{"formula": "K2NaCdF6", "sg": "I4/m", "case": "(100) surface, 6.0 Å film", "xc": "DFT (r2SCAN)", "specific surface energy [J/m^2]": 0.42}
{"formula": "ScSe2", "sg": "C2/m", "case": "(001) surface, 20.9 Å film", "xc": "PET-OMat-S (machine-learned potential)", "specific surface energy [J/m^2]": 0.27}
{"formula": "(100)-oriented CaAl2Te4 surface", "sg": "I422", "case": "12.0 Å thick layer", "xc": "DFT-PBEsol", "specific surface energy [J/m^2]": 0.19}
{"formula": "(110)-oriented ordered InSe0.5S0.5 surface", "sg": "Pmn21", "case": "11.4 Å thick layer", "xc": "r²SCAN+D4", "specific surface energy [J/m^2]": 0.53}
{"formula": "(110)-oriented Nb3Rh surface", "sg": "Fm-3m", "case": "4.5 Å thick layer", "xc": "BEEF-vdW", "remark": "doubtful: it includes the strain energy of another functional's geometry", "specific surface energy [J/m^2]": 2.19}
{"formula": "(010)-oriented ordered Mg0.5Cd0.5S0.5Se0.5 surface", "sg": "Pm", "case": "18.7 Å thick layer", "xc": "r²SCAN+SOC", "remark": "doubtful: it includes the strain energy of another functional's geometry", "specific surface energy [J/m^2]": 0.50}
{"formula": "(0001)-oriented Ni2ZnAl2 surface", "sg": "P-3m1", "case": "9.7 Å thick layer", "xc": "PET-OMat-S (machine-learned potential)", "specific surface energy [J/m^2]": 1.58}
{"formula": "TaZn8", "sg": "I4/mmm", "case": "(100) surface, 12.3 Å film", "xc": "PET-OMat-S (machine-learned potential)", "specific surface energy [J/m^2]": 0.80}